Within OFR2, filled skutterudite CeRu4P12 is found to have a volume of 15 Å³ per atom.